DFT results

HISS run on diamond cubic silicon (space group Fd-3m, no. 227), substitutional vanadium, net spin 1 μB at charge 0 and 2 μB at charge -1 (remark: the spin is unsure) finished: ΔQ in the one-dimensional configuration coordinate diagram (0/-1) = 0.62 amu^½ Å, largest atomic displacement between the 0 and -1 charge states = 0.03 angstrom
transition-state theory on r2SCAN+rVV10 run on OH-terminated amorphous SiO2 (4.1 OH nm⁻²), reaction O-[C3H9Si]* + TaCl5 → O-TaCl4* + [C3H9Si]Cl at a full inhibitor layer of (dimethylamino)trimethylsilane (bound by SiMe3(NMe2) + H* → SiC3H9* + C2H7N; 2.8 per nm²), less one molecule per cell,, 1.45 nm² cell, gas at 10 Pa (remark: not checked against measurements; one patch of a glass that a learned potential made; the slab has a lower form; with estimated vibrations) finished: log10 of the site-normalised net rate (s⁻¹) at 250 °C, parallel reactions not considered = -9.6, log10 of the site-normalised net rate (s⁻¹) at 400 °C, parallel reactions not considered = -7.6, log10 of the site-normalised net rate (s⁻¹) at 550 °C, parallel reactions not considered = -6.3
r2SCAN+rVV10//rev-vdW-DF2 run on reaction RuCp2(g) + 10 O2(g) → Ru(s) + 10 CO2(g) + 5 H2(g) (remark: this method missed its lab check, putting depositions too far uphill) finished: reaction energy from total electronic energies = -39.80 eV, reaction free energy ΔG(T = 200 °C, pi = 1 bar for each gas) = -42.43 eV, reaction free energy ΔG(T = 300 °C, pi = 1 bar for each gas) = -42.86 eV, reaction free energy ΔG(T = 400 °C, pi = 1 bar for each gas) = -43.32 eV
HISS run on an O vacancy with added H near the interface of amorphous SiO2 on amorphous InGaZnO4 (model 2), 2.3 Å into the amorphous InGaZnO4 from interface 1 (remark: one site in one model; one charge is only metastable; the glass itself may hold the carrier; the passivant doesn't stay bonded at the defect; a nearby site is lower; a lower state of another sort isn't counted; includes a wider rearrangement of the stack; an unsure charge correction; the same calculation in HSE06 missed its lab check) finished: Fermi level above the amorphous InGaZnO4 VBM at which charge states +3 and +1 have equal formation energy = 3.96 eV
r2SCAN meta-GGA run on B3-type AlN:Hf with cation-site occupancies of 18.8% Hf and 6.25% compensating vacancies, stress-free, one quasi-random Al36Hf9N48 cell (remark: not checked against measurements) finished: ΔE relative to wurtzite = 94.1 meV per formula unit
HSE06-D3//r2SCAN+rVV10 run on SiCl4 adsorbed on amorphous HfO2 with 6.7 F per nm², coverage 0.84 per nm², reacted: split into SiCl3 (on O) and Cl (on Hf), 1 Si-Cl bond opened (remark: not checked against measurements; one small patch, and a learned potential made the glass; the surface is metastable, as it has a lower form; other products may be lower) finished: reactive adsorption energy from the gas (negative if exothermic) = -1.54 eV
PBEsol ΔSCF on r2SCAN+rVV10 geometries run on amorphous InGaZnO4 with 6.9 OH per nm², N atom (in a molecule with no bond to the surface; bonded to 2 C and Si; accepting an H bond from O) of intact adsorbed SiMe3(NMe2), coverage 0.86 per nm² (remark: not checked against measurements; one small patch, and a learned potential made the glass; the surface is metastable, as it has a lower form) finished: N 1s CLS (reference: N bonded to 2 C and 1 Si in gaseous TMSDMA) = -0.16 eV
HSE06 + Boltzmann transport with a constant mean free path run on L12 LuPd3, r2SCAN structure (remark: not checked against measurements) finished: orbital MR (B ⊥ I, Bλ = 100 T nm, three-axis average) = 0.21 %, orbital MR (B ⊥ I, Bλ = 1000 T nm, three-axis average) = 14 %, ordinary (orbital) longitudinal magnetoresistance averaged over three axes at a field–mean-free-path product of 100 T nm = 0.18 %, ordinary (orbital) longitudinal magnetoresistance averaged over three axes at a field–mean-free-path product of 1000 T nm = 10 %
HSE06+rVV10 on r2SCAN+rVV10 geometries run on one Hf atom on free-standing graphene with a divacancy whose 4 rim atoms are replaced by O (remark: not checked against measurements; leaving the opening costs more) finished: energy barrier for passing through the monolayer from the landing site = 1.46 eV
DD-PBE0 run on Cl at an interstitial site in amorphous In-Ga oxide (In:Ga = 1:5 at. ratio), at a site where it rests at charge -1 as a chloride ion, with Cl bonded to In at 2.54 Å, Ga at 2.66 Å, Fermi level at the conduction band minimum, against ½Cl2 (remark: a learned potential made the glass; not checked against measurements; one site in one model) finished: defect formation energy, q = -1 = -1.22 eV
r2SCAN meta-GGA run on excess hydrogen atom in a-MoN, mean over cells, without zero-point energy (remark: not checked against measurements; a learned potential made the glass) finished: dissolution energy per atom from gaseous H2 at the most stable site = -0.33 eV
optB88-vdW//rev-vdW-DF2 run on the reaction C2H5* → C2H4* + H* on W(110) (remark: not checked against measurements) finished: reaction energy relative to isolated adsorbed species, without coadsorbate interactions = -0.59 eV
RPBE//r2SCAN+rVV10 run on uncovered (0001) face of alpha-phase Al2O3, reaction MoF6 → MoF5* + F* (dissociative adsorption), 1.37 nm² cell (remark: not checked against measurements) finished: reaction energy at the most stable site found, from separated reactants to product = -1.97 eV
r2SCAN meta-GGA run on amorphous oxide with a metal composition of In:Ga:Zn = 1:3:6, Ga atom (neighbours O at 1.81, 1.85, 1.90 and 1.92 Å; nearest metal In at 2.91 Å; 2.73 Å from the defect) at interstitial H (charge 0; as H on metal; nearest metals Zn at 1.8 Å, Zn at 2.4 Å, Ga at 2.7 Å, Ga at 2.8 Å and In at 3.3 Å) (remark: a learned potential made the glass; the structure isn't a minimum in HSE06; this form is never the stable one in HSE06) finished: s contribution to the local spin moment in the PAW sphere = -0.001 electrons, on-site p spin magnetisation within the PAW radius = -0.002 electrons, spin-up minus spin-down d occupation in the atom's PAW sphere = 0.000 electrons
a collision-limit estimate on ωB97M(2)//PBE0-D3(BJ) run on the gas-phase reaction Ir(hfac)(chd) → Ir(chd) + hfac, chd: 1,3-cyclohexadiene, hfac: hexafluoroacetylacetonato (remark: not checked against measurements) finished: upper limit of log10 k∞ (k∞ in s⁻¹) at 200 °C = -38.9, upper limit of log10 k∞ (k∞ in s⁻¹) at 300 °C = -28.2, upper limit of log10 k∞ (k∞ in s⁻¹) at 400 °C = -20.8
ωB97M-V//ωB97X-D3(BJ) run on gas-phase dissociative electron attachment e⁻ + GaMe2(hfac) → GaMe2 + hfac⁻, hfac: hexafluoroacetylacetonato (remark: not checked against measurements) finished: thermochemical threshold at 0 K = 0.88 eV